DFT results

1. third transition state in the aqueous cleavage of the Si-N bond of Si(OSi(OH)3)(OH)2-NHSiH3 (a cluster model of nitride with silica on it) by water (helped by NH3), 3 further explicit waters, etchant at 1 mol/L, associative path; at this point: Si-N breaks: B3LYP-D4/C-PCM interatomic distance r(Si-N) for the bond to the departing group 2.382 Å, magnitude of the imaginary wavenumber 161 cm⁻¹
2. intermediate along the aqueous pathway breaking the Si–N bond of the Si3N4 model cluster Si(OH)3-NHSiH3 with H3PO4, no further explicit waters, etchant at 1 mol/L, associative path; at this point: adduct: B3LYP-D4/C-PCM interatomic distance r(Si-N) for the bond to the departing group 1.981 Å
3. second transition state in the aqueous cleavage of the Si-N bond of Si(NH2)2-NH in the ring Si(NH2)2NH(SiH2NH)3 (a cluster model of silicon nitride) by water, 3 further explicit waters, in pure water, associative path; at this point: H transfer: B3LYP-D4/C-PCM interatomic distance r(Si-N) for the bond to the departing group 1.926 Å, magnitude of the imaginary wavenumber 988 cm⁻¹
4. third transition state in the aqueous cleavage of the Si-N bond of Si(NHSiH3)(OH)2-NHSiH3 (a cluster model of silicon nitride) by OH⁻ with N(CH3)4⁺, 3 further explicit waters, etchant at 1 mol/L, its parts already together, associative path; at this point: Si-N breaks and H transfer: B3LYP-D4/C-PCM interatomic distance r(Si-N) for the bond to the departing group 2.361 Å, magnitude of the imaginary wavenumber 103 cm⁻¹
5. first intermediate formed when HF2⁻ cleaves the Si-N bond of SiF3-N(SiH3)2 (a silicon nitride model cluster) in water, 2 further explicit waters, etchant at 1 mol/L, associative path; at this point: adduct: B3LYP-D4/C-PCM interatomic distance r(Si-N) for the bond to the departing group 1.733 Å
6. the third transition state in the aqueous cleavage of the Si-N bond of Si(NH2)(OH)2-N(SiH3)2 (a cluster model of silicon nitride) by HF with H3PO4, 3 further explicit waters, etchant at 1 mol/L, its parts already together, associative path; at this point: Si-N breaks: B3LYP-D4/C-PCM interatomic distance r(Si-N) for the bond to the departing group 2.477 Å, magnitude of the imaginary wavenumber 142 cm⁻¹
7. second transition state of the Si-N bond-breaking wet-etch reaction between aqueous H3PO4 and Si(OH)3-NHSiH3 (SiN_x cluster model), 2 further explicit waters, etchant at 1 mol/L, associative path; at this point: Si-N breaks: B3LYP-D4/C-PCM interatomic distance r(Si-N) for the bond to the departing group 2.541 Å, magnitude of the imaginary wavenumber 143 cm⁻¹
8. TS3 (Si–N bond cleavage, Si nitride model cluster Si(OH)3-NHSiH3, aqueous HF2⁻ etchant), 2 further explicit waters, etchant at 1 mol/L, associative path; at this point: Si-N breaks: B3LYP-D4/C-PCM interatomic distance r(Si-N) for the bond to the departing group 2.448 Å, magnitude of the imaginary wavenumber 112 cm⁻¹
9. the first transition state in the aqueous cleavage of the Si-N bond of Si(NH2)(OH)2-N(SiH3)2 (a cluster model of silicon nitride) by H2F3⁻, 3 further explicit waters, etchant at 1 mol/L, associative path; at this point: Si-F forms: B3LYP-D4/C-PCM interatomic distance r(Si-N) for the bond to the departing group 1.719 Å, magnitude of the imaginary wavenumber 138 cm⁻¹, r(Si–F, forming) 2.227 Å, angle of the bond being formed to the leaving-group bond 80 degrees
10. sixth transition state in the aqueous cleavage of the Si-N bond of Si(NH2)F2-N(SiH3)2 (a cluster model of silicon nitride) by water (helped by NH3), 3 further explicit waters, etchant at 1 mol/L, associative path; at this point: H transfer: B3LYP-D4/C-PCM interatomic distance r(Si-N) for the bond to the departing group 1.934 Å, magnitude of the imaginary wavenumber 1146 cm⁻¹
11. first intermediate in the aqueous cleavage of the Si-N bond of Si(NHSiH3)F2-NHSiH3 (a cluster model of silicon nitride) by HF2⁻ with NH4⁺, 3 further explicit waters, etchant at 1 mol/L, its parts already together, associative path; at this point: adduct: B3LYP-D4/C-PCM interatomic distance r(Si-N) for the bond to the departing group 1.744 Å
12. the fifth transition state in the aqueous cleavage of the Si-N bond of Si(NH2)F2-N(SiH3)2 (a cluster model of silicon nitride) by H3PO4 with H3O⁺, 3 further explicit waters, etchant at 1 mol/L, its parts already together, associative path; at this point: Si-N breaks: B3LYP-D4/C-PCM interatomic distance r(Si-N) for the bond to the departing group 3.203 Å, magnitude of the imaginary wavenumber 41 cm⁻¹
13. the intermediate in the aqueous cleavage of the Si-N bond of Si(NH2)3-NH2 (a cluster model of silicon nitride) by H3PO4, 1 further explicit water, etchant at 1 mol/L, associative path; at this point: adduct: B3LYP-D4/C-PCM interatomic distance r(Si-N) for the bond to the departing group 1.973 Å, new-bond length d(Si–O) 1.682 Å, new bond–leaving group bond angle 87 degrees
14. the first intermediate in the aqueous cleavage of the Si-N bond of Si(NHSiH3)F2-NHSiH3 (a cluster model of silicon nitride) by water (helped by NH3), 3 further explicit waters, etchant at 1 mol/L, associative path; at this point: adduct: B3LYP-D4/C-PCM interatomic distance r(Si-N) for the bond to the departing group 1.734 Å, new-bond length d(Si–O) 1.711 Å, new bond–leaving group bond angle 118 degrees
15. the first transition state in the aqueous cleavage of the Si-N bond of Si(NH2)F2-NHSiH3 (a cluster model of silicon nitride) by HO2⁻ (keeping its O-O bond), 3 further explicit waters, etchant at 1 mol/L, associative path; at this point: Si-O forms: B3LYP-D4/C-PCM interatomic distance r(Si-N) for the bond to the departing group 1.701 Å, magnitude of the imaginary wavenumber 75 cm⁻¹, r(Si–O, forming) 2.916 Å, angle of the bond being formed to the leaving-group bond 78 degrees
16. first transition state in the aqueous cleavage of the Si-N bond of SiCl(OH)2-NHSiH3 (a cluster model of nitride with leftover Cl) by HF with H3PO4, 3 further explicit waters, etchant at 1 mol/L, its parts already together, associative path; at this point: Si-O forms and H transfer: B3LYP-D4/C-PCM interatomic distance r(Si-N) for the bond to the departing group 1.703 Å, magnitude of the imaginary wavenumber 125 cm⁻¹, r(Si–O, forming) 2.249 Å, angle of the bond being formed to the leaving-group bond 81 degrees
17. second intermediate in the aqueous cleavage of the Si-N bond of Si(OSiH3)(NH2)2-NHSiH3 (a cluster model of silicon oxynitride) by HF with HCl, 3 further explicit waters, etchant at 1 mol/L, its parts already together, associative path; at this point: adduct: B3LYP-D4/C-PCM interatomic distance r(Si-N) for the bond to the departing group 1.769 Å, new-bond length d(Si–F) 1.713 Å, new bond–leaving group bond angle 175 degrees
18. SiF3-NHCH3 + H2O + H3PO4 in water, first intermediate of Si-N bond hydrolysis (cluster model of SiCN), 3 further explicit waters, etchant at 1 mol/L, associative path; at this point: adduct: B3LYP-D4/C-PCM interatomic distance r(Si-N) for the bond to the departing group 1.697 Å, new-bond length d(Si–O) 1.721 Å, new bond–leaving group bond angle 123 degrees
19. intermediate 1 in the scission of the Si-N bond of SiCN (cluster model SiF3-N(CH3)SiH3) by HF in an aqueous medium, 3 further explicit waters, etchant at 1 mol/L, associative path; at this point: adduct: B3LYP-D4/C-PCM interatomic distance r(Si-N) for the bond to the departing group 1.743 Å
20. first intermediate formed when OH⁻ cleaves the Si-N bond of Si(OH)3-NHSiH3 (a silicon nitride model cluster) in water, 6 further explicit waters, etchant at 1 mol/L, associative path; at this point: adduct: B3LYP-D4/C-PCM interatomic distance r(Si-N) for the bond to the departing group 1.747 Å
21. second reaction intermediate for Si–N bond cleavage by H3PO4 in the silicon nitride cluster model Si(NH2)(OH)2-NH2 in aqueous solution, 3 further explicit waters, etchant at 1 mol/L, associative path; at this point: adduct: B3LYP-D4/C-PCM interatomic distance r(Si-N) for the bond to the departing group 1.738 Å
22. third intermediate in the aqueous cleavage of the Si-N bond of SiCl(OH)2-NHSiH3 (a cluster model of nitride with leftover Cl) by HF with H3PO4, 3 further explicit waters, etchant at 1 mol/L, its parts already together, associative path; at this point: adduct: B3LYP-D4/C-PCM interatomic distance r(Si-N) for the bond to the departing group 1.971 Å, new-bond length d(Si–F) 1.690 Å, new bond–leaving group bond angle 86 degrees
23. silicon nitride cluster model SiF3-N(SiH3)2 in the second intermediate state of its Si–N bond-breaking reaction with aqueous HF2⁻, no further explicit waters, etchant at 1 mol/L, associative path; at this point: adduct: B3LYP-D4/C-PCM interatomic distance r(Si-N) for the bond to the departing group 2.038 Å
24. third transition state in the aqueous cleavage of the Si-N bond of Si(NHSiH3)(NH2)2-NHSiH3 (a cluster model of silicon nitride) by H3PO4 with H3O⁺, 3 further explicit waters, etchant at 1 mol/L, its parts already together, associative path; at this point: H transfer: B3LYP-D4/C-PCM interatomic distance r(Si-N) for the bond to the departing group 2.003 Å, magnitude of the imaginary wavenumber 787 cm⁻¹